Computed values

With r2SCAN on HSE06 geometries, we obtain for a B dopant on a C site adjacent to a B dopant on a C site in 4H-silicon carbide (4H polytype, charge +1, spin 1/2, on the quasi-cubic site of C and the quasi-cubic site of C, about C1 symmetry, nucleus: Si with 3 C at 1.88 to 1.89 Å and 1 B at 1.95 Å, 3.46 Å from the atom with the most spin) (remark: probably depends on the cell's size; the isotropic part lacks core polarization) a Fermi-contact hyperfine coupling a for silicon-29 of 9.84 MHz and an anisotropic ²⁹Si hyperfine constant b (A∥ = a + 2b) of -3.39 MHz.
With HSE06, we obtain for an O dopant on a N site adjacent to a Mg dopant on a Si site in beta-silicon nitride (charge 0, spin 1/2, on the N site with 3 Si at a mean 1.74 Å, about C1 symmetry, nucleus: Si with 4 N at 1.73 to 1.74 Å, 3.34 Å from the atom with the most spin) (remark: the isotropic part lacks core polarization) a Fermi-contact hyperfine coupling a for silicon-29 of 3.98 MHz and an anisotropic ²⁹Si hyperfine constant b (A∥ = a + 2b) of -0.49 MHz.
Calculations on a monovacancy adjacent to a substitutional Zn dopant in c-silicon (charge -1, spin 1/2, about Cs symmetry, nucleus: Si with 3 Si at 2.35 to 2.39 Å and 1 Zn at 2.73 Å, 5.51 Å from the atom with the most spin) with PBEsol on HSE06 geometries (remark: the isotropic part lacks core polarization) yield a Fermi-contact hyperfine coupling a for silicon-29 of -175 MHz and an anisotropic ²⁹Si hyperfine constant b (A∥ = a + 2b) of -12.6 MHz.
Calculations on a Cu interstitial defect adjacent to a N dopant on an O site in low quartz (silicon dioxide) (charge -1, spin 1/2, about C1 symmetry, nucleus: Si with 4 O at 1.65 to 1.74 Å and 1 Cu at 2.31 Å, 2.31 Å from the atom with the most spin) with PBEsol on HSE06 geometries (remark: this charge is never the stable one; the isotropic part lacks core polarization) yield a Fermi-contact hyperfine coupling a for silicon-29 of -314 MHz and an anisotropic ²⁹Si hyperfine constant b (A∥ = a + 2b) of -19.4 MHz.